Formula  System  Functional  Remark  Result
thermal ALD of NiAl on Al-terminated NiAl(100) from Ni(dmap)2, then Al(CH3)3, then H2  doses: 10 Pa for 2 s then 100 Pa for 10 s then 100 Pa for 10 s, with 5 s purges, dmap: 1-dimethylamino-2-propoxide  a mean-field microkinetic model on rev-vdW-DF2 (worse than guessing on published processes)  this model missed its lab check; growth from the precursor alone may be false; the precursor already loosens a ligand as it lands; the model has no sink for the precursor's carbon, so any that stays limits growth; saturation is unsure, as dense layers rebuild the surface; unlimited, CVD-like growth from an endless supply of gas, off the film's composition, with solid C favoured; not yet steady  net Al growth per cycle (100 °C) 0.00 atoms/nm²; net Ni growth per cycle (100 °C) 19 atoms/nm²
thermal ALD of RuAl on Al/Ru-terminated RuAl(110) from [RuCl2(CO)3]2, then AlH(CH3)2  doses: 10 Pa for 2 s then 100 Pa for 10 s, with 5 s purges  a mean-field microkinetic model on optB88-vdW//rev-vdW-DF2 (worse than guessing on published processes)  this model missed its lab check; growth from the precursor alone may be false; the model has no sink for the precursor's carbon, so any that stays limits growth; saturation is unsure, as dense layers rebuild the surface; no growth of RuAl, with solid C favoured; that may be false, as this functional puts deposition too far uphill; not yet steady  net Al growth per cycle (200 °C) 0.027 atoms/nm²; net Ru growth per cycle (200 °C) 0.00 atoms/nm²; net Al growth per cycle (300 °C) 0.0085 atoms/nm²; net Ru growth per cycle (300 °C) 0.00 atoms/nm²
thermal ALD of Ni2Al3 on Al-terminated Ni2Al3(10-11) from Ni(iPr-amd)2, then Al(N(CH3)2)3, then H2  doses: 10 Pa for 2 s then 100 Pa for 10 s then 100 Pa for 10 s, with 5 s purges, iPr-amd: N,N'-diisopropylacetamidinate  a mean-field microkinetic model on rev-vdW-DF2 (worse than guessing on published processes)  this model missed its lab check; the precursor already loosens a ligand as it lands; the model has no sink for the precursor's carbon, so any that stays limits growth; saturation is unsure, as dense layers rebuild the surface; no growth of Ni2Al3, with solid AlN favoured; that may be false, as this functional puts deposition too far uphill  net Al growth per cycle (100 °C) 0.00 atoms/nm²; net Ni growth per cycle (100 °C) 0.00 atoms/nm²; net Al growth per cycle (300 °C) 0.00 atoms/nm²; net Ni growth per cycle (300 °C) 0.019 atoms/nm²
thermal ALD of ZrAl3 on Al-terminated D023-ZrAl3(110) from ZrCl4, then AlH3(N(CH3)3)  doses: 10 Pa for 2 s then 100 Pa for 10 s, with 5 s purges  a mean-field microkinetic model on r2SCAN+rVV10//rev-vdW-DF2 (worse than guessing on published processes)  this model missed its lab check; some by-products' volatility is assumed; the cycles deposit an excess of the co-reactant's metal, off the film's composition; the co-reactant alone keeps depositing its own metal  net Al growth per cycle (300 °C) 1.2e+07 atoms/nm²; net Zr growth per cycle (300 °C) 0.71 atoms/nm²